Calculated properties

With GGA-PBEsol, we obtain for the band of the rock of CH3 bonded to Ir (2 modes per cell) at the reacting site before the step Me* → CH2* + H* (earlier: Me is adsorbed alone) on bare Ir(111) (1.0 nm² cell) (remark: such values missed their lab check in r2SCAN+rVV10) an intensity-weighted ⟨ν̃_harm⟩ of 725 cm-1.
With r²SCAN on HSE06 geometries, we obtain for a silicon–chlorine defect pair (Si(Al)–Cl(O)) in sapphire (alumina) (charge +1, spin 1/2, about C1 symmetry, nucleus: O with 1 Si at 1.73 Å and 3 Al at 1.87 to 2.18 Å, 1.73 Å from the atom with the most spin) (remark: this charge is never the stable one) a nuclear quadrupole coupling constant of ¹⁷O of -3.32 MHz and a site spin magnetisation (Voronoi-cell integration) of 0.046 electrons.
With r²SCAN+rVV10, we obtain for the reaction O-H* + O-Hf(NEtMe)3* → (O)2Hf(NEtMe)2* + HNEtMe (later ligand exchange; following O-H* + Hf(NEtMe)4 → O-Hf(NEtMe)3* + HNEtMe; the grafted Hf is bonded to two O of the surface) on hydroxylated monoclinic HfO2(-111), with 2.3 terminal OH and 2.3 bridging OH per nm² (1.31 nm² cell) (remark: this method missed its lab check on barriers; a higher saddle may lie on the way; the path ends above the lowest product, and the step's own rise may be far lower) an overall energy barrier including desorption (largest rise from any state to a later one) of 1.58 eV.
Calculations on CH2CHCH* dissociation to C2H2* and CH2* on Si-precovered, Si-terminated NiSi2(111) (15.6 added atoms/nm²) (1.15 nm² cell) with RPBE//rev-vdW-DF2 (remark: the barrier may be too high, as the path starts above the reactants' lowest state; the surface itself rearranges) yield an ETS(covered) − ETS(clean), both relative to the gas phase of -0.04 eV.